First-principles data

rhombohedral Mo4 V1 in No. 166, (0001) surface, 8.9 Å thick film / r²SCAN / calculated electronic band gap: 0.00 eV
rhombohedral C2 N2 Nb1 Ti3 in No. 160, S at the C position (S_C) (next to 6 Ti), 1-in-8 replacement / SevenNet-l3i5 (machine-learned potential) / substitutional energy: -0.69 eV